fluorinated bixbyite Y2O3(111), with 3.1 bridging F per nm², surface Y atom (bonded to 5 O and F, and to O of the adsorbate; 1.2 Å below the adsorbate-free surface's top heavy atom) beside reacted MoO2Cl2 (split into ClMoO2 (on O and Y) and Cl (on Y)), coverage 0.52 per nm² by PBEsol ΔSCF on r2SCAN+rVV10 geometries (remark: its lab check passed, but had no case like this; other products may be lower; less sure for a transition metal in a compound) → Y 3d5/2 core-level shift with respect to the substrate line 0.67 eV